DFT results

Within DFT-r2SCAN, low-temperature LaIr$_2$Si$_2$ (temperature: 2300, phases: both) (remark: with its light atoms made heavier) is found to have a mean diffusion coefficient of the melt's atoms at 2300 K, by ab initio dynamics of 2.8 10⁻⁵ cm²/s.